crystal & symmetry & case & method & remark & result \\
\hline
elemental tantalum (Ta) & P4$_2$/mnm & beryllium interstitial migration & RPBE on r2SCAN geometries & not checked against measurements & highest saddle-point energy along the Be diffusion path relative to bulk Be 2.21 eV \\
TaN & P-62m & Cd migration by the interstitial mechanism & PBEsol on r2SCAN geometries & not checked against measurements; may not be converged with the cell's size & highest saddle-point energy along the Cd diffusion path relative to bulk Cd 13.82 eV \\